At the HISS level, H_i near the SiO₂/GaN interface, both polar faces of GaN (4.8 Å inside GaN from interface 2, where its N face (0001̄) meets SiO₂, charge +1 geometry bonded to 1 N, charge -1 geometry bonded to 3 Ga) (remark: one site in one model; the same calculation in HSE06 missed its lab check) shows an energy of the +1/-1 transition level relative to the valence-band edge of GaN of 3.28 eV.
According to r²SCAN, an N dangling bond (backed by two Si) with S in place of the N near the interface of Si3N4 on the polar faces of GaN (2.5 Å into the amorphous Si3N4 from interface 2, the N face, (000-1), of GaN against Si3N4) (remark: one site in one model; a metastable level in HSE06; the glass itself may hold the carrier; the same calculation in HSE06 missed its lab check) has an energy of the +2/+1 transition level relative to the valence-band edge of GaN of 0.73 eV and an energy of the +1/0 transition level relative to the valence-band edge of GaN of 0.94 eV.
At the HSE level, interstitial O near the interface of Al2SiO5 on GaN(0001) (5.4 Å into the GaN from interface 2, the N face, (000-1), of GaN against Al2SiO5, bonded to 4 Ga at charge +2, bonded to 3 Ga at charge -2) (remark: one site in one model; one charge is only metastable; this method missed its lab check) shows an energy of the 0/-1 transition level relative to the valence-band edge of GaN of 3.59 eV, an energy from the 0/-1 defect transition level up to the GaN CBM of -0.38 eV, a trap energy E_T − E_V for the 0/-1 transition, with respect to the a-Al₂SiO₅ valence band of 4.54 eV and a separation between the amorphous Al₂SiO₅ conduction-band edge and the 0/-1 trap level, E_C − E_t of 1.17 eV.
According to HISS, a complex of one oxygen vacancy and 2 hydrogen atoms near the interface of Al₂O₃ on GaN(0001) (0.8 Å into amorphous Al₂O₃ from interface 1 (Ga face, (0001), of GaN)) (remark: one site in one model; the passivant doesn't stay bonded at the defect; a nearby site is lower; a lower state of another sort isn't counted; the same calculation in HSE06 missed its lab check) has an energy of the +4/+2 transition level relative to the valence-band edge of GaN of 1.20 eV.
According to HISS, Ga vacancy point defect near the junction of GaN(0001) and Al₀.₅Ga₀.₅N lattice-coherent with it in the plane (distance 4.1 Å into the Al₀.₅Ga₀.₅N from interface 1, Ga-face GaN(0001) against Al₀.₅Ga₀.₅N, site coordinated by 4 N) (remark: one site in one model; a metastable level in HSE06; a broken-symmetry spin state; the same calculation in HSE06 missed its lab check) has an energy of the +1/0 transition level relative to the valence-band edge of GaN of 1.40 eV.
According to HSE, the nitrogen-vacancy–oxygen complex near the interface of HfO₂-capped GaN(0001) (HfO₂/GaN interface 1, gallium-polar (0001) orientation of the GaN, 1.5 Å into the GaN) (remark: one site in one model; one charge is only metastable; this method missed its lab check) has an energy of the +1/0 transition level relative to the valence-band edge of GaN of 3.33 eV.
According to HISS, Ga vacancy point defect near the junction of GaN(0001) and Al₀.₂₅Ga₀.₇₅N lattice-coherent with it in the plane (distance 4.2 Å into the Al₀.₂₅Ga₀.₇₅N from interface 1, Ga-face GaN(0001) against Al₀.₂₅Ga₀.₇₅N, site coordinated by 4 N) (remark: one site in one model; the defect moves or rebonds away from this site; not converged with the cell's size; the same calculation in HSE06 missed its lab check) has an energy of the +4/+3 transition level relative to the valence-band edge of GaN of 0.52 eV and an energy of the +3/0 transition level relative to the valence-band edge of GaN of 1.07 eV.